{"formula": "ordered W₀.₂₅Mo₀.₇₅S₂", "sg": "Pmm2, #25", "case": "Sc_Mo defect (site 2 of 3), 1-in-6 replacement", "xc": "PBE+D3(BJ)", "substitutional energy [eV]": 0.70}
{"formula": "Ge3 Si2 Sn1", "sg": "P3m1, #156", "case": "Ge_Sn× defect, 24-atom cell, chemical potentials of the pure elements", "xc": "LAK", "remark": "doubtful: it includes the strain energy of another functional's geometry", "E_form [eV]": -0.60}
{"formula": "O4 Ru1 Ti1 (100)", "sg": "Cmmm, #65", "case": "thickness t = 6.5 Å", "xc": "hybrid DFT (HSE06)", "largest atomic spin magnetic moment [Bohr magnetons]": 1.048}
{"formula": "CuO", "sg": "P42/mmc", "case": "(101) surface, 7.6 Å film", "xc": "DFT-PBEsol", "specific surface energy [J/m2]": 0.77}
{"formula": "Cs1 F4 H2 K1 (100)", "sg": "I422, #97", "case": "thickness t = 11.9 Å", "xc": "DFT-PBEsol", "remark": "doubtful: the cells may differ in a second way, such as a distortion that only some of them made, so their differences needn't come from the stated change", "CBM depth below vacuum [eV]": 1.15}
{"formula": "Al1 Ga1 In2 S6", "sg": "R3, #146", "xc": "DFT-PBEsol", "average electron effective mass [m_0]": 0.11}
{"formula": "hexagonal Ti₃Sn", "xc": "DFT-PBE", "remark": "doubtful: it includes the strain energy of another functional's geometry", "E_f [eV atom⁻¹]": -0.28}
{"formula": "Br2 Lu1 O2 Sc1", "sg": "P4mm, #99", "case": "two-dimensional structure, 2 ML", "xc": "MACE-MPA-0+D3(BJ) (machine-learned potential)", "energy of cleavage [J/m2]": 0.37}
{"formula": "InGa6As2Sb5", "sg": "R3m", "case": "neutral As interstitial, 42-atom cell, from the pure elements", "xc": "DFT-PBEsol", "E_form [eV]": 1.91}
{"formula": "TiS (titanium monosulfide)", "sg": "P6̄m2, #187", "experimental value": "TiS (hexagonal, P63/mmc): formation enthalpy -269 kJ/mol (298 K)", "xc": "MACE-MPA-0 (machine-learned potential)", "E_f [eV atom⁻¹]": -1.44}
{"formula": "WP (tungsten phosphide)", "sg": "P6̄m2, #187", "case": "(112̄0) surface plane, thickness t = 6.4 Å", "xc": "revPBE", "remark": "doubtful: it includes the strain energy of another functional's geometry", "specific surface energy [J/m2]": 2.21}
{"formula": "Sc2GaAlO6", "sg": "R3", "case": "Sn substituting for Ga, 1 in 4", "xc": "revPBE", "net μ_spin per cell [Bohr magnetons]": 1, "largest atomic spin magnetic moment [Bohr magnetons]": 0.336}